rhombohedral NbGa31Sb8As24 (space group R3m) was studied in r2SCAN+rVV10, where its formation energy equals -0.33 eV/atom.
hexagonal YZn3P3 (space group P63/mmc) was studied in r2SCAN meta-GGA, where its electronic permittivity by r2SCAN equals 11.76.